{"compound": "one Mn atom on free-standing monolayer 1T-ZrS2 with one S vacancy in the upper face", "system": "where it lands from above", "method": "r2SCAN+rVV10", "remark": "the spin state depends on the k-mesh", "Hirshfeld atomic spin moment, Mn [μ_B]": 4.40, "total spin magnetic moment [μ_B]": 3}
{"compound": "single manganese atom on free-standing graphene with a divacancy whose 4 rim atoms alternate N, O, N, ...", "system": "at the saddle point for penetration through the sheet", "method": "r2SCAN+rVV10", "remark": "the spin state depends on the k-mesh", "Hirshfeld atomic spin moment, Mn [μ_B]": 4.43, "total spin magnetic moment [μ_B]": 5}